| Formula | Symmetry | Case | Method | Remark | Result |
|---|---|---|---|---|---|
| Ta2AsP | Imm2 | Hf_{Ta} (next to 2 As and 4 P), 5.56% Hf | DFT (PBE) | - | density of states within about 0.4 eV of the Fermi level 0.225 states/eV per atom |
| GeSi2 | P-3m1 | Ga_{Ge}, under +1% of biaxial strain in the (0001) plane ({111} on the underlying cubic axes), 1 in 8 | DFT (PBEsol) | - | substitution energy 0.47 eV |
| β-niobium subnitride | - | - | DFT (PBEsol) | - | density of states within about 0.4 eV of the Fermi level 0.415 states/eV per atom |
| MoCo2B4(100) | Immm | 6.0 Å film | DFT (PBE) | - | surface energy 3.00 J/m2 |
| Hf3Ge2 | P4/mbm | (100) surface, 10.6 Å film | rev-vdW-DF2 | doubtful: it includes the strain energy of another functional's geometry | surface energy 2.36 J/m2 |
| Sn2GeSiO8 | C2 | - | DFT (PBEsol) | - | mean electron mass 0.57 m_e |
| NbTi3O8 | Cmmm | V_{Ti}^× (site 1 of 2), 24-atom cell, from the pure elements | r2SCAN meta-GGA | - | defect formation energy 10.58 eV |
| ZrV2O6H2 | P-3m1 | two-dimensional crystal, 1 layer | PBE+D3(BJ) | - | cleavage energy 0.25 J/m2 |